Simulation summary

Q: What does HSE06 on r2SCAN geometries give for an H atom (neighbours Zn at 1.64 Å (which has 3 O), Ga at 1.66 Å (4 O), In at 2.23 Å (4 O); nearest O at 2.33 and 2.48 Å) at an O vacancy with one H 3.6 Å away (charge 0; as H on metal; the missing O was bonded to 1 In, 1 Ga and 1 Zn; the metals nearest to the vacant site are In at 1.9 Å, In at 2.0 Å, In at 2.1 Å, In at 3.3 Å and In at 3.8 Å) in amorphous In-Ga-Zn-O (In:Ga:Zn = 2:1:2) (remark: not checked against measurements; a learned potential made the glass; this form is never the stable one in HSE06)?
A: The isotropic hyperfine coupling a_iso(¹H) is 17.1 MHz, the ¹H HFCC (smallest-magnitude principal component) is 15.1 MHz, the middle eigenvalue of the ¹H hyperfine matrix (ordered by magnitude) is 16.1 MHz and the ¹H hyperfine coupling tensor principal component (largest in magnitude) is 20.1 MHz.

Task: estimate the DD-PBE0 on HSE06 geometries result for Ge on Zr's site next to Ge on Zr's site in monoclinic ZrO2 [P21/c] (charge -1, spin 1/2, about C1 symmetry, nucleus: O with 1 Ge at 1.84 Å and 2 Zr at 2.07 to 2.15 Å, 1.84 Å from the atom with the most spin) (remark: this charge is never the stable one).
Answer: ¹⁷O isotropic hyperfine coupling constant -49.5 MHz, A_dip(¹⁷O) (A∥ = A_iso + 2A_dip) -13.9 MHz, electric quadrupole interaction constant eQV_zz/h of O-17 -3.77 MHz and ∫(ρ↑ − ρ↓) dV over the atom's Voronoi cell 0.081 electrons

Task: estimate the PW6B95-D3(BJ)//ωB97X-D3(BJ) result for gaseous Cu(NH2)2I (remark: spin-contaminated).
Answer: ET − ES 14.0 kJ/mol

Q: What does RPBE//r2SCAN+rVV10 give for the etch step (*Ge)2(*SiH)Ge• + XeF2(g) → (*Ge)2(*SiH)GeF + XeF(g) (the dangling bond taking F from XeF2) on Si0.5Ge0.5(100)-(2×1), with one H on each dimer atom (1.22 nm² cell) (remark: not checked against measurements; one random arrangement of the alloy)?
A: The ΔE_ads prior to reaction (< 0 when bound) is 0.13 eV.

Q: What does r2SCAN+rVV10 give for the band of the bend of OH bonded to three Y (the higher in wavenumber of 2 such; 2 modes per cell) at the reacting site before the step O-H* + MoO2Cl2 → O-MoO2Cl* + HCl on hydroxylated bixbyite Y2O3(111), with 3.1 bridging OH per nm² (1.9 nm² cell) (remark: not checked against measurements)?
A: The infrared intensity per cell for polarization perpendicular to the surface is 5.6 km/mol.

Q: What does r2SCAN+rVV10 on r2SCAN geometries give for interstitial Ir in amorphous Al2SiO5 (charge 0, mean over cells' lowest sites) (remark: not checked against measurements; a learned potential made the glass)?
A: The solution energy referenced to bulk Ir is 3.94 eV and the solution energy with a gas-phase Ir atom as reference is -3.64 eV.

Task: estimate the r²SCAN result for B on Al's site next to Y on Al's site in wurtzite AlN [P63mc] (charge 0, Cs symmetry, local vibrational mode: the highest of 3, mainly a stretch of N-B).
Answer: isotopic shift Δν in the harmonic approximation (¹⁰B relative to ¹¹B at the B atom of the defect) 32.3 cm-1 and change in harmonic vibrational frequency upon ¹⁵N labeling of one ¹⁴N located 1.47 Å from the B of the defect -10.2 cm-1

Q: What does LAK ΔSCF on r2SCAN geometries give for an O atom (neighbours Ga at 1.80 Å (which has 4 O), Ga at 1.93 Å (5 O), Ga at 1.93 Å (4 O); 3.21 Å from the defect) at interstitial H (charge -1; as H on metal; nearest metals Ga at 1.5 Å, Ga at 2.3 Å, Ga at 2.9 Å, Ga at 3.3 Å and In at 3.4 Å) in amorphous indium gallium oxide with an atomic In:Ga ratio of 1:5 (remark: not checked against measurements; a learned potential made the glass; usually not the lowest form at this charge; without the cell's charged background, about 0.2 eV higher per unit of positive charge)?
A: The ΔBE(O 1s) relative to the O mean in the defect-free film is 0.25 eV.

Task: estimate the optB88-vdW//rev-vdW-DF2 result for the reaction H2* → 2 H* on Ir(211) precovered with 2.2 (Cp) per nm² (1.82 nm² cell) (remark: the same calculation in rev-vdW-DF2 missed its lab check on clean surfaces' barriers; any barrier to entering the layer is left out; the saddle is mainly another motion than the bond's breaking).
Answer: Ea,app (from the gas-phase reactant) -0.05 eV

Q: What does r2SCAN+rVV10 give for the band of the wag of H bonded to two B (mixed with the bend of BH bonded to B and Si; wag of BH2 bonded to B; the higher in wavenumber of 2 such; one mode per cell) at the reacting site after the step Si-H* + B2H6 → Si-B2H5* + H2 on H-terminated Si(100)-(2×1) (one H per dimer atom) (1.2 nm² cell) (remark: the product may have lower forms)?
A: The contribution of the assigned motion to the band is 33 %.

Q: What does GGA-PBEsol give for the band of the bend of OH bonded to Si (mixed with the Si-O stretch of OH bonded to Si; motion of the slab's own bonds; one mode per cell) at the reacting site before the step O-H* + BCl3 → O-BCl2* + HCl on α-cristobalite SiO2(101) with 4.9 single silanols per nm² (1.6 nm² cell) (remark: not checked against measurements; rough, from few k-points)?
A: The absolute IR intensity A per cell (E ∥ surface, both directions summed) is 110 km/mol.

Task: estimate the r2SCAN+rVV10 result for the reaction Cl(g) → Cl(surface) on Ru(10-10) + 4.4 Cl/nm² (adsorbed on the bare surface) (0.92 nm² cell) (remark: this method missed its lab check; its electronic state is in doubt; r2SCAN+rVV10's magnetism here may be an artefact).
Answer: coverage-averaged reaction energy, 0 → this coverage -4.16 eV

Task: estimate the ωB97M-V/C-PCM//B3LYP-D4 result for the aqueous cleavage of the Si-O bond of Si(OSiH3)(OH)F-OSiH3 (a cluster model of SiO2) by F⁻ with NH4⁺ (3 further explicit waters, etchant at 1 mol/L, its parts already together, associative path) (remark: this method missed its lab check).
Answer: G(reactant complex) − G(separated reactants) at 25 °C 15.5 kJ/mol, G_rel of the 1st intermediate (adduct, T = 25 °C, referenced to separated reactants) 0.4 kJ/mol, free energy of intermediate 2 (an adduct) with respect to the isolated reactants at 25 °C 59.3 kJ/mol, free energy at 25 °C of the third activated complex (cleavage of the Si-O bond) with the separated reactants taken as zero 58.3 kJ/mol and free energy of the product complex with respect to the isolated reactants at 25 °C 11.7 kJ/mol

Task: estimate the rev-vdW-DF2 result for the band of the Ga-O stretch of O bonded to Ga and Si (mixed with the Si-O stretch of O bonded to Ga and Si; one mode per cell) at the reacting site after the step O-H* + SiH3(NiPr2) → O-SiH3* + HNiPr2 on amorphous InGaZnO4 with 6.9 OH per nm² (1.2 nm² cell) (remark: not checked against measurements; one small patch, and a learned potential made the glass; the product may have lower forms).
Answer: infrared intensity per cell for polarization perpendicular to the surface 2.4 km/mol

Q: What does r²SCAN give for Se on the O site in ordered Hf0.5Zr0.5O2 [#2] (an ordered alloy, on the 2i site with 1 Hf + 2 Zr + 1 O neighbours at a mean 2.20 Å) (remark: this charge state isn't settled)?
A: The Bader charge on Se for defect charge state q = -2 is -1.19 e.

Q: What does HISS give for an O vacancy adjacent to the Si(001)/SiO2 interface in model 2 (1.4 Å into the Si from interface 1, total charge 0, reaction: Si-Si + HCl → Si-Cl + H-Si) (remark: one path at one site in one model; may include a change elsewhere in the stack; not checked against measurements)?
A: The IS energy referenced to the separated reactants, neutral site and gas-phase HCl is 0.08 eV, the transition-state energy relative to the isolated neutral site and gas-phase HCl is 1.74 eV and the EFS relative to neutral site + HCl(g) is 0.09 eV.

Q: What does DD-PBE0 on HSE06 geometries give for vanadium (V, which isn't a vacancy) on Ga's site in β-Ga2O3 [C2/m] (charge +1, spin 1/2, on the Ga site with 6 O at a mean 2.00 Å, about Cs symmetry)?
A: The total gallium spin population is 0.02 electrons, the total oxygen spin population is -0.01 electrons and the total vanadium spin population is 0.99 electrons.

Task: estimate the ωB97M-V/SMD//B3LYP-D4 result for the oxidative reaction of the ClO⁻ ion with the Ge–Ge linkage of Ge(GeH3)2(OH)–GeH3 (a molecular model of germanium) in aqueous medium (3 further explicit waters, etchant at 1 mol/L, one-step oxidation) (remark: this method missed its lab check; only the oxidant's O transfer was searched, and its Cl transfer may be much faster; ωB97M-V's barriers for Ge and SiGe are far above those from measured etch rates).
Answer: ΔG‡(25 °C, largest rise from reactants or any earlier minimum) 90.0 kJ/mol, log10 k (Eyring, per bond, k in s⁻¹, 25 °C, 1 M etchant) -3.0 and base-10 logarithm of the second-order rate constant per bond in L/(mol·s) from the Eyring equation at 25 °C and infinite dilution -3.0

Q: What does BEEF-vdW on rev-vdW-DF2 geometries give for an ordered monolayer of the carboxylic acid C8H8O2 (R-COOH → RCOO* + ½ H2, R = benzyl) on bare Pt(111) (5 molecules per nm², 2 per cell) (remark: not checked against measurements)?
A: The ΔE_rxn per molecule (vs uncoated surface + gas, negative if favourable) is 0.09 eV and the substrate workfunction (WF) before SAM deposition is 5.92 eV.

Task: estimate the LAK on r2SCAN geometries result for an O atom (bonded to 3 In and 1 Zn; 3.15 Å from the defect) at an O vacancy holding one H (charge +1; as H on metal; the missing O was bonded to 2 In and 2 Ga; nearest metals In at 2.1 Å, Ga at 2.2 Å, Ga at 2.4 Å, In at 2.5 Å and Zn at 2.9 Å) in amorphous In-Ga-Zn-O (In:Ga:Zn = 2:3:1) (remark: such values missed their lab check; a learned potential made the glass).
Answer: C_Q (e²qQ/h) of ¹⁷O -2.60 MHz

Task: estimate the r²SCAN result for an O atom (of a hydroxyl; neighbours Ga at 1.87 Å (which has 4 O), Zn at 2.16 Å (5 O); H at 0.971 Å; 0.97 Å from the defect) at interstitial H (charge -1; as a hydroxyl; nearest metals Ga at 2.3 Å, Zn at 2.6 Å, Zn at 2.7 Å, Ga at 2.7 Å and Ga at 3.4 Å) in amorphous gallium zinc oxide with an atomic Ga:Zn ratio of 1:5 (remark: not checked against measurements; a learned potential made the glass; metals trap two of the electrons, and in HSE06 such forms are almost never as stable as charge +1; without the cell's charged background, about 0.2 eV higher per unit of positive charge; with the core hole its sign may differ).
Answer: ΔEB(O 1s, initial state) with respect to the pristine-film O average 0.14 eV and initial-state oxygen 1s core-electron binding energy minus that of the same atom without the defect -0.15 eV

Task: estimate the ωB97M(2) with measured sublimation enthalpies and rev-vdW-DF2's formation energy of the solid result for the reaction Co(acac)3(g) + 2 SiH2I2(g) → CoSi2(s) + 3 CH3CCH(g) + 6 CO(g) + 9/2 H2(g) + 4 HI(g) (acac: acetylacetonate) (remark: the same calculation in ωB97M-V missed its lab check).
Answer: enthalpy of reaction at 298 K 12.60 eV

Task: estimate the r2SCAN molecular dynamics result for the recoil ejection of AlCl3 from the surface of rearranged form of amorphous Al2O3 with OH, then modified (added HCl: 5.4 per nm²) (kick along the outward normal to the group AlCl3 as a whole, which has 1 Al-O bond to the surface and whose Al lies 1.57 Å below the highest atom, 1.11 nm² cell at 0 K) (remark: not checked against measurements; may be off, as the trajectory didn't conserve energy well; a learned potential made the glass; the threshold for a recoil of one of its atoms alone could be quite different).
Answer: minimum recoil energy for ejection 5.14 eV and recoil threshold in units of the frozen-atom removal energy 1.16

Q: What does HSE06 on r2SCAN geometries give for an O atom (bonded to 3 Ga at 1.80 to 2.18 Å) in amorphous Ga-Zn oxide (Ga:Zn = 5:1) (defect-free, quenched sample 5) (remark: such values missed their lab check; a learned potential made the glass; the sign means little, as η is near 1)?
A: The C_Q (e²qQ/h) of ¹⁷O is 5.18 MHz.